1. amorphous In-Ga-Zn oxide (In:Ga:Zn = 2:1:1), Zn atom (bonded to 4 O; 3.11 Å from the defect) at interstitial H (charge +1; as a hydroxyl; nearest metals Zn at 2.3 Å, Zn at 2.3 Å, In at 2.6 Å, Ga at 2.8 Å and In at 3.0 Å): r2SCAN (remark: not checked against measurements; a learned potential made the glass; without the cell's charged background, about 0.2 eV higher per unit of positive charge; with the core hole its sign may differ) initial-state Zn 1s binding-energy shift (relative to its element's mean in the defect-free film) 0.25 eV, initial-state Zn 1s binding-energy shift (relative to the same atom without the defect) 0.06 eV
2. Si–Ta pair (neutral atoms, isolated), lowest-lying state found, measured from the free-atom dissociation limit: scalar-relativistic Hartree-Fock (remark: not checked against measurements; lacks spin-orbit coupling, which matters here) interaction energy (1.5 Å apart) 14.23 eV, interaction energy (1.6 Å apart) 9.005 eV, interaction energy (1.8 Å apart) 3.072 eV, interaction energy (2 Å apart) 0.419 eV, interaction energy (2.2 Å apart) -0.741 eV
3. amorphous SiOCN with 11 at.% H (Si₄₀O₄₀N₁₈C₁₀H₁₄ model), reaction Si-N + H2O → Si-OH + H-N of one molecule with one Si-N bond, at a representative 1.73 Å Si–N bond, attacked Si coordinated by 2 O, 1 N and 1 C, leaving N by 3 Si at 116° and 118° to the bond: transition-state theory on r²SCAN+rVV10 (remark: not checked against measurements; the glass is a bond-switching model; the attacked bond doesn't fully break; a higher saddle may lie on the way; no tunnelling or back reaction) log10 of the prefactor in s⁻¹ (including the zero-point term, 900 °C) 11.2
4. clean AlN(101̄0), C atom (bonded to H, O and 2 C) of intact adsorbed iPrOH, θ = 1.08 nm⁻²: r²SCAN on r²SCAN+rVV10 geometries (remark: at best metastable, as a reacted form is lower) Bader charge of C (ground state) 0.37 e, Bader charge of C (with the core hole, counting its charge) -0.62 e, adsorbate's gain of Bader electrons with the core hole (which overstates the charge transfer) 0.20
5. the reaction CHNH2* → CNH2* + H* on Si-terminated Mo3Si(110): harmonic transition-state theory on optB88-vdW//rev-vdW-DF2 (remark: the same calculation in rev-vdW-DF2 missed its lab check on barriers) log10 of the forward rate constant in s⁻¹ (200 °C) 3.4, log10 of the forward rate constant in s⁻¹ (300 °C) 5.2, log10 of the forward rate constant in s⁻¹ (400 °C) 6.5, log10 of the backward rate constant in s⁻¹ (300 °C, per site at unit coverages) 10.0
6. fully strained (unrelaxed in-plane) epitaxial Ag layer on Rh(110), 3 ML: r²SCAN+rVV10 (remark: the slab's magnetism may be an artefact) work function 4.25 eV, shortest distance from the first layer to substrate Rh 2.79 Å, Bader charge per atom of the first layer 0.03 e, magnitude of the top layer's Hirshfeld spin moment per atom 0.00 μB, top layer's d-band centre relative to the Fermi level -4.36 eV
7. pristine monoclinic HfO₂(1̄11), surface Hf atom (bonded to 6 O, and to C of the adsorbate; 1.4 Å below the adsorbate-free surface's top heavy atom) beside intact adsorbed Ru(EtCp)2, θ = 0.76 nm⁻²: HSE06 ΔSCF on r²SCAN+rVV10 geometries (remark: its lab check passed, but had no case like this; its calibration, in a metal, may not carry over; less sure for a transition metal in a compound) core-level Hf 4f7/2 binding energy (from the vacuum level of the adsorbate-free surface, calibrated to one measured line) 21.64 eV
8. fragmentation of surface-bound RuCl(CO) into RuCl and CO adsorbates on Al-terminated RuAl(100) after preadsorption of 5.6 × 10¹⁴ C atoms/cm², simulation cell of 1.07 nm² in the surface plane: RPBE//rev-vdW-DF2 (remark: the barrier may be too high, as the path starts above the reactants' lowest state; the surface itself rearranges; the layer rearranges into a higher form than its reference, and a lower one may exist; the barrier may be too low, as DFT didn't follow the whole path) energy of the transition state less that on the clean surface, both relative to the gas 0.20 eV
9. ZnGaInO₄ (space group P2/m), Al incorporated on the Ga sublattice neighboring a vacant O site, with an ordered cation distribution, O site with local environment 1 Ga + 3 In, mean neighbour distance 2.15 Å, net spin moment 1 μB when the charge is +1 and 0 μB when it is 0, in a metastable geometry when it is 0: HISS (remark: one charge is never the lowest (negative U); the pair isn't bound at some charges; such values missed their lab check) emission width at 0 K (hole capture at charge 0) 0.47 eV
10. monoclinic ZrO2(010) between TiN(001) electrodes, model's 39 O atoms bonded to four Zr in the monoclinic ZrO2(010) in a stack: PBEsol on r²SCAN geometries (remark: atoms' shifts narrowly missed their lab check; one small model of the interface; the stack has a lower, rebuilt form; the stack's own moments are left out; the shift's zero is unsure by a few tenths of an eV) mean initial-state O 1s binding-energy shift (relative to the mean line 3 to 5.5 Å from the metal in the monoclinic ZrO2(010)) 0.35 eV, lowest initial-state O 1s binding-energy shift (relative to the mean line 3 to 5.5 Å from the metal in the monoclinic ZrO2(010)) -0.13 eV, highest initial-state O 1s binding-energy shift (relative to the mean line 3 to 5.5 Å from the metal in the monoclinic ZrO2(010)) 0.74 eV
11. Y-doped layered hexagonal Al₀.₆₇Sc₀.₃₃N (8.33% of cation sites, layers held flat), Al₂₈Sc₁₆Y₄N₄₈ SQS supercell, one configuration, coherent with wurtzite (0001) at -1% biaxial strain: r²SCAN+rVV10 effective coordination number of Al 3.4, mean bond length of Al 1.847 Å, effective coordination number of Sc 4.1, mean bond length of Sc 2.037 Å, effective coordination number of Y 4.4, mean bond length of Y 2.162 Å
12. Si₀.₅Ge₀.₅(100)-(2×1) with one H per dimer atom, after F substitution of 6.5 H per nm², reaction H(surface) + 1/2 F2(g) → F(surface) + 1/2 H2(g), lateral cell area of 1.23 nm²: HSE06//r²SCAN+rVV10 (remark: r2SCAN+rVV10 missed its lab check on metals; a rebuilt layer, which a real surface needn't reach; one random arrangement of the alloy) mean reaction energy (from zero up to this coverage) -3.50 eV
13. single Ru adatom on free-standing pristine monolayer 1H-WSe₂ under 6% biaxial tensile strain, as adsorbed, periodic sheet model with 81 atoms: HSE06+rVV10 on r²SCAN+rVV10 geometries highest filled level relative to the vacuum (on the atom's side) -5.08 eV, lowest empty level relative to the vacuum (on the atom's side) -4.30 eV
14. unsupported 6-cation-layer Hf₀.₅Zr₀.₅O₂ (110) slab cleaved from the tetragonal P42/nmc phase, indexed on a 3.6 × 3.6 × 5.2 Å cell, Hf and Zr in alternate planes, 1×2 cell, bare, held to its symmetry: r²SCAN+rVV10 (remark: the same calculation in HSE06 missed its lab check; keeps its phase only while its symmetry is held; the k-mesh can miss a band edge) ionisation energy (from the bulk band edge, mean of both faces) 8.50 eV
15. gamma''-NbNi3 (space group I4/mmm), r2SCAN structure: PBEsol + Boltzmann transport with a constant mean free path (remark: not checked against measurements) transverse orbital magnetoresistance Δρ/ρ (averaged over three axes, with field times mean free path at 100 T nm) 0.20 %, transverse orbital magnetoresistance Δρ/ρ (averaged over three axes, with field times mean free path at 1000 T nm) 13 %, longitudinal orbital magnetoresistance Δρ/ρ (averaged over three axes, with field times mean free path at 100 T nm) 0.16 %, longitudinal orbital magnetoresistance Δρ/ρ (averaged over three axes, with field times mean free path at 1000 T nm) 11 %
16. gaseous MoOF2, name: difluorooxomolybdenum: B2GP-PLYP-D3(BJ)//ωB97X-D3(BJ) (remark: not checked against measurements) vertical ionization energy 9.95 eV, adiabatic ionization energy 9.41 eV, vertical electron affinity 1.55 eV, adiabatic electron affinity 1.66 eV, anion vertical detachment energy 1.72 eV
17. GaN (wurtzite), Zn content 16.7% and Ge content 16.7% of cation sites, fully relaxed, single Ga₃₂Zn₈Ge₈N₄₈ SQS: LDA (remark: the same calculation in r2SCAN+rVV10 missed its lab check) optical permittivity perpendicular to c 5.99, optical permittivity along c 6.20
18. wurtzite ZnO (space group P63mc), N on O's site next to a vacancy of Zn, charge +1, spin 1, about C1 symmetry, nucleus: O with 4 Zn at 1.93 to 2.00 Å, 3.18 Å from the atom with the most spin: HSE06 net p spin on the atom (in its PAW sphere) 0.012 electrons
19. Al2O3 on As-terminated In0.5Ga0.5As(001), In atom (bonded to 4 As at 2.58 to 2.84 Å; 2.3 Å into the In0.5Ga0.5As from the interface) in a stack: r²SCAN ΔSCF on HSE06 geometries (remark: atoms' shifts narrowly missed their lab check; one small model of the interface; the alloy is an ordered stand-in) core-level In 3d binding-energy shift (relative to the mean line inside the In0.5Ga0.5As) 0.13 eV
20. Cl-terminated Si(100)-(2×1) (one Cl per dimer atom), surface Si atom (bonded to Cl and 2 Si, and to N of the adsorbate; 1.5 Å below the adsorbate-free surface's top heavy atom) beside reacted NF3 (split into N (on Si) and 3 × F (on Si)), θ = 0.85 nm⁻²: HSE06 ΔSCF on r²SCAN+rVV10 geometries (remark: other products may be lower) core-level Si 2p3/2 binding energy (from the vacuum level of the adsorbate-free surface, calibrated to one measured line) 105.88 eV, core-level Si 2p3/2 binding-energy shift (relative to the substrate's own line) 0.81 eV
21. the gas-phase ion-pair formation e⁻ + HfCl(OH)3 → HfCl(OH)2⁺ + OH⁻ + e⁻: B2GP-PLYP-D3(BJ)//ωB97X-D3(BJ) (remark: not checked against measurements) thermochemical threshold energy at 0 K 10.86 eV
22. SiH₄ on Si-terminated hexagonal MoSi₂(101̄1): detailed balance with unit sticking on optB88-vdW//rev-vdW-DF2 (remark: the same calculation in rev-vdW-DF2 missed its lab check on binding energies) log10 of the desorption rate constant in s⁻¹ (200 °C) 10.8, log10 of the desorption rate constant in s⁻¹ (300 °C) 11.2, log10 of the desorption rate constant in s⁻¹ (400 °C) 11.4
23. ferroelectric TaLiO₃ (space group R3c), F incorporated on the O sublattice: DD-RSH-CAM distance from the F atom to its nearest neighbour, Li (charge +1) 2.10 Å, displacement of the F atom from the lattice site (charge +1) 0.07 Å, distance from the F atom to its nearest neighbour, Li (charge 0) 2.04 Å, displacement of the F atom from the lattice site (charge 0) 0.11 Å
24. InGaZnO4 (R3m) with Ta on 11.1% of the Ga sites (1.4×10²¹ cm⁻³), crystal with Ga and Zn in separate layers, periodic array of neutral dopants, at the undoped r2SCAN lattice, no spin-orbit coupling: HSE06 on r²SCAN geometries (remark: not checked against measurements) Fermi level above the conduction band edge (undoped host with as many electrons in rigid bands) 1.896 eV, density of states at the Fermi level (undoped host with as many electrons in rigid bands) 3e+21 per eV per cm³